Calculated properties

Crystal	System	Method	Remark	Result
hydroxylated monoclinic ZrO2(001), with 7.5 bridging OH per nm²	reaction O-H* + O-HfCl3* → (O)2HfCl2* + HCl (later ligand exchange; following O-H* + HfCl4 → O-HfCl3* + HCl; the grafted Hf is bonded to two O and one OH of the surface), 1.07 nm² cell	rev-vdW-DF2//r2SCAN+rVV10	not checked against measurements	E<sub>rxn</sub> to fully separated products 2.10 eV; energy of reaction to the separated products, best of the sites examined 1.38 eV; reaction energy to the adsorbed products, before desorption 1.69 eV; desorption energy of the gaseous product 0.41 eV
bare bixbyite In2O3(111)	reaction HfCl4 → HfCl3* + Cl* (dissociative adsorption), 1.78 nm² cell	r2SCAN+rVV10	not checked against measurements	reaction energy ΔE, separated reactants → product, at the most favorable site found -3.58 eV